Calculated properties

At the DFT (r2SCAN) level, the (110) surface of Mo4Co2C [Fd-3m] (ending in Mo3Co2C over Co) shows a workfunction of 4.20 eV.
At the DFT (r2SCAN) level, a (001) slab of tetragonal TaPd [P4/nmm, tetragonal] (terminated by Pd over Ta) shows a workfunction of 4.87 eV.
According to DFT (r2SCAN), a (001) slab of orthorhombic Zr4GeN2 [Cmcm, orthorhombic] (terminated by half a plane of ZrGe over Zr) has a workfunction of 3.92 eV.
At the DFT (r2SCAN) level, a (001) slab of tetragonal LaNi2P2 [I4/mmm, tetragonal] (terminated by La over P) shows a workfunction of 2.89 eV.
At the DFT (r2SCAN) level, a (111) slab of cubic CsNi2F6 [Fd-3m, cubic] (terminated by 3 F over Cs) shows a workfunction of 6.27 eV.
According to DFT (r2SCAN), a (100) slab of orthorhombic ScPtSi [Pnma, orthorhombic] (terminated by half a plane of Sc over PtSi) has a workfunction of 2.78 eV.
At the DFT (r2SCAN) level, the (021) surface of ScMgNi [Cmcm] (ending in Sc over MgNi) shows a workfunction of 3.41 eV.
According to DFT (r2SCAN), a (331) slab of cubic NdPt2 [Fd-3m, cubic] (terminated by Pt over Nd) has a workfunction of 3.62 eV.
At the DFT (r2SCAN) level, a (111) slab of cubic iron monosilicide [Pm-3m, cubic] (terminated by half a plane of Fe over Si) shows a workfunction of 4.52 eV.
At the DFT (r2SCAN) level, a (001) slab of tetragonal LaCo2Ge2 [I4/mmm, tetragonal] (terminated by half a plane of La over Ge) shows a workfunction of 2.03 eV.
At the DFT (r2SCAN) level, a (001) slab of triclinic La4Co3MnO12 [P-1, triclinic] (terminated by half a plane of O over La2O) shows a workfunction of 5.37 eV.
According to DFT (r2SCAN), the (103) surface of Ba2NbO4 [I4/mmm] (ending in O over O and Ba) has a workfunction of 3.36 eV.
According to DFT (r2SCAN), the (0001) surface of Y3AgAu2In3 [P-62m] (ending in Au2In3 over Y3Ag) has a workfunction of 4.35 eV.
According to DFT (r2SCAN), the (10-10) surface of SrZn5 [P6/mmm] (ending in half a plane of SrZn over Zn) has a workfunction of 2.57 eV.
At the r2SCAN+rVV10 level, a (10-1) slab of monoclinic SnSbSe3 [P21/m, monoclinic] (terminated by Se over Sn) shows a workfunction of 5.07 eV.
At the DFT (r2SCAN) level, a (001) slab of tetragonal Sc4AsS3 [I4/mmm, tetragonal] (terminated by Sc2AsS over Sc2S2) shows a workfunction of 3.39 eV.